Computed values

Formula; Space group; System; Method; Remark; Result
MgO; Fm-3m; Cu on Mg's site; DD-RSH-CAM; this method missed its lab check on levels; "zero phonon line (hole capture at charge -1) 6.11 eV; relaxation energy (hole capture at charge -1) 1.49 eV; mean phonon energy (hole capture at charge -1) 73 meV; lower bound on the Huang Rhys factor (hole capture at charge -1) 20.3; classical barrier to nonradiative capture (hole capture at charge -1) 3.59 eV; emission peak if radiative (hole capture at charge -1) 4.62 eV"
4H-SiC; -; pair made of the Si vacancy and P incorporated on the Si sublattice, 4H polytype, charge -3, on the Si site with 4 C at 1.88 to 1.89 Å and the Si site with 4 C at 1.89 to 1.90 Å; r2SCAN; such values missed their lab check; "initial-state C 1s binding-energy shift from the perfect crystal (one atom 1.2 Å from the defect's centre) -1.96 eV; initial-state C 1s binding-energy shift from the perfect crystal (one atom 2.1 Å from the defect's centre) -0.70 eV; initial-state C 1s binding-energy shift from the perfect crystal (mean over 2 atoms 2.6 Å from the defect's centre) -2.89 eV; initial-state Si 2p binding-energy shift from the perfect crystal (mean over 2 atoms 2.6 Å from the defect's centre) -1.23 eV; initial-state Si 2p binding-energy shift from the perfect crystal (mean over 2 atoms 2.7 Å from the defect's centre) -1.50 eV; initial-state C 1s binding-energy shift from the perfect crystal (mean over 2 atoms 3.0 Å from the defect's centre) -0.28 eV"
reaction Ni(tmeda)Cl2* → Ni(CH3N(CH2)CH2CH2N(CH3)CH3)Cl2* + H* on Ni/Si-terminated NiSi(111); -; tmeda: tetramethylethylenediamine; RPBE//rev-vdW-DF2; "may be bound too weakly, as this method favours another spin; it probably has a faster way to split"; "activation barrier from the adsorbed reactant 1.93 eV; energy of the transition state relative to the gas-phase reactant 1.44 eV"
gaseous MoF⁻; -; quintet, anion of: molybdenum monofluoride; r2SCAN-D4//ωB97X-D3(BJ); a ground state's spin is unsure; electronic energy of the septet relative to the quintet -0.07 eV
polar orthorhombic (Pca21) HfO2 with Nb on 12.5% of the cation sites and N on 6.25% of the anion sites; -; stress-free, one quasi-random Hf28Nb4O60N4 cell, lowest unconstrained path found for polarization reversal in 32 formula units; HSE06 on r2SCAN+rVV10 geometries; -; theoretical band gap (at the transition state) 3.90 eV
AlN:Ca,Si (4.17 and 4.17 cat%, respectively), layered hexagonal structure with the layers fixed flat; -; stress-free, one quasi-random Al44Ca2Si2N48 cell; r2SCAN+rVV10; -; "mean Bader charge of Al 2.52 e; mean Bader charge of Ca 1.37 e; mean Bader charge of Si 3.14 e; mean Bader charge of N -2.50 e"
amorphous multicomponent oxide with In, Ga and Zn cations in a mole ratio of 1:1:4; -; "O atom (bonded to 1 Ga and 3 Zn; 3.67 Å from the defect) at an O vacancy holding one H (charge -1; as H on metal; the missing O was bonded to 1 In and 3 Zn; nearest metals Ga at 1.5 Å, In at 1.8 Å, Zn at 2.5 Å, Zn at 2.6 Å and Zn at 3.3 Å)"; r2SCAN; "such values missed their lab check; a learned potential made the glass; metals trap two of the electrons, and in HSE06 such forms are almost never as stable as charge +1"; "quadrupole coupling C_Q of ¹⁷O 4.07 MHz; field-gradient asymmetry η 0.49"
V_O near the a-Al2O3/a-SiO2 interface; -; 4.4 Å into the amorphous Al2O3 from interface 1, at a site bonded to 3 Al, Fermi level at the VBM of amorphous Al2O3, against O2 molecules; HISS; "one site in one model; includes a wider rearrangement of the stack; not checked against measurements"; formation energy (charge +1) 2.23 eV
O-site vacancy in amorphous quaternary In–Ga–Zn–O, In:Ga:Zn = 5:1:6; -; 162-atom sample no. 4; HSE06 (relaxed in HSE06); "a learned potential made the glass; not checked against measurements; the RPA puts such levels lower in energy; corrected for the glass's own relaxation"; transition level below conduction band (+2/0, between each charge's most stable site) -0.29 eV
Pt(111) without adsorbates; -; one impact of a neutral 14.3 eV Xe atom, incident at 45° from the normal, on a line that passes 1.34 Å from Pt at the top and 1.03 Å from Pt at the top, slab at 0 K; r2SCAN molecular dynamics; "not checked against measurements; one trajectory, not a mean"; number of the slab's bonds left broken 0.00
neutral N atom interacting with a neutral Ag atom in vacuum; -; lowest electronic state found; scalar-relativistic r2SCAN; -; "highest occupied orbital energy (0.15 Å apart) -5.96 eV; highest occupied orbital energy (0.2 Å apart) -5.75 eV; highest occupied orbital energy (0.25 Å apart) -5.44 eV; highest occupied orbital energy (0.3 Å apart) -4.97 eV; highest occupied orbital energy (0.35 Å apart) -5.08 eV; highest occupied orbital energy (0.4 Å apart) -5.10 eV"
wurtzite GaN; -; Li interstitial defect; DD-RSH-CAM + a hydrogenic model with r2SCAN's band mass; "a lower state may be missing; this method missed its lab check"; "transition level above valence band (+1/0) 3.61 eV; transition level below conduction band (+1/0) 0.03 eV"